Q: What does MACE-MPA-0 (machine-learned potential) give for Ni2TiW in P4/mmm, no. 123?
A: The c44 is 92.91 GPa, the VRH Poisson's ratio is 0.340, the v_L (polycrystal) is 5.164 km s⁻¹, the shear sound speed (polycrystalline) is 2.544 km s⁻¹ and the Debye temperature from elastic constants is 358.9 K.